Crystal & Symmetry & System & Functional & Reaction energy ΔE_rxn for decomposition releasing Se(s) [eV per Se atom] & Mass fraction released as Se in the first step [%] \\
\hline
InCu2BSe4 & I-4, tetragonal & species: Se & DFT-r2SCAN & 0.32 & 7.9 \\